DFT results

- ScBa2O4 (I4/mmm, no. 139), (001) surface plane, film 6.6 angstroms in thickness: r2SCAN+rVV10 WF 4.27 eV
- ZnSr4Ba (P4/mmm, no. 123), (101) surface plane, film 11.6 angstroms in thickness: DFT (PBEsol) WF 2.53 eV
- Sc6GeS5 (C2/m), (010) surface, 5.5 Å film: r2SCAN+SOC WF 2.72 eV
- Co2AgSn4 (R-3m), (0001) surface, 9.0 Å film: r2SCAN meta-GGA WF 4.29 eV
- Y5RuIr4 (P4/mmm), (101) surface, 13.3 Å film: DFT (PBEsol) WF 3.52 eV
- WTaC2, (11-20) slab, approximately 7 Å thick, with Mo on the outermost Ta sites: optB88-vdW WF 4.65 eV
- AlCa2F8, (100) slab, ~13 Å thick, indexed on the ordered crystal's axes, outermost Ca replaced by Sr: HISS WF 8.71 eV
- V2SiN2S2 (P-6m2), (11-20) surface, 7.5 Å film: DFT (PBEsol) WF 5.42 eV
- Ni2Co (I41/amd, no. 141), (001) surface plane, film 20.7 angstroms in thickness: DFT (PBEsol) WF 4.92 eV
- GaIr4Sc5 (P4/mmm, no. 123), (110) surface plane, film 6.8 angstroms in thickness: HSE06 hybrid DFT WF 4.25 eV
- AgSn2Bi (Cmcm), (001) surface, 17.1 Å film: GAM WF 3.89 eV
- InAu2Ca (P63/mmc, no. 194), (10-10) surface plane, film 8.1 angstroms in thickness: r2SCAN+SOC WF 3.75 eV